Compound; Symmetry; Functional; Formation energy from the elements [eV/atom]
Zn2RuZr; P4/mmm; r²SCAN+SOC; -0.28